Calculated properties

Task: estimate the DFT (PBE) result for Pb2ZnO3 in Immm, No. 71.
Answer: energy of formation -0.97 eV/atom